Crystal & Symmetry & Functional & Remark & Average volume per atom [Å³ per atom] \\
\hline
Ta$_{2}$Ag & P-3m1, trigonal & EAM (force field) & doubtful: it relaxed to a cell whose proportions differ from the given one's by over 8% & 18.2 \\